According to r²SCAN+rVV10, Ba2GeSe2S2 (P21/m) has an isochoric specific heat at 298 K of 0.288 J/(g K).

According to r²SCAN+U, the rubidium uranium fluoride Rb3UF7 (Cm) has an isochoric specific heat at 298 K of 0.401 J/(g K).

According to r²SCAN+rVV10, rocksalt rubidium hydride (Fm-3m) has an isochoric specific heat at 298 K of 0.442 J/(g K).

At the DFT (r2SCAN) level, Ba2CaMgAl2F14 (C2/c) shows an isochoric specific heat at 298 K of 0.620 J/(g K).

According to DFT (r2SCAN), Cs2SnF6 (P-3m1) has an isochoric specific heat at 298 K of 0.396 J/(g K).

At the r²SCAN+U level, the strontium iron gallium oxide Sr2FeGaO5 (Cmc21) shows an isochoric specific heat at 298 K of 0.480 J/(g K).

According to r²SCAN+U, TbCu3Fe4O12 (Im-3) has an isochoric specific heat at 298 K of 0.497 J/(g K).

According to r²SCAN+rVV10, AgYP2S6 (P-31c) has an isochoric specific heat at 298 K of 0.476 J/(g K).

According to DFT (r2SCAN), mercuric molybdate (C2/c) has an isochoric specific heat at 298 K of 0.316 J/(g K).

According to r²SCAN+rVV10, the potassium manganese telluride K2Mn3Te4 (Ibam) has an isochoric specific heat at 298 K of 0.289 J/(g K).

According to DFT (r2SCAN), Lu2GeO5 (C2/c) has an isochoric specific heat at 298 K of 0.304 J/(g K).

At the DFT (r2SCAN) level, cupric phosphate (P-1) shows an isochoric specific heat at 298 K of 0.573 J/(g K).

According to DFT (r2SCAN), La3YSc4O12 (Pm) has an isochoric specific heat at 298 K of 0.458 J/(g K).

According to r²SCAN+U, ordered Zr0.5Ti0.5F3 (R-3m) has an isochoric specific heat at 298 K of 0.671 J/(g K).

At the DFT (r2SCAN) level, CdAg2SiSe2S2 (Fmm2) shows an isochoric specific heat at 298 K of 0.317 J/(g K).

According to r²SCAN+U, Sr2Mn3O8 (C2/m) has an isochoric specific heat at 298 K of 0.516 J/(g K).